With PBE+D3(BJ), we obtain for monoclinic AgInI$_{4}$ (space group P2/m) (remark: doubtful) a static relative permittivity of 12.5.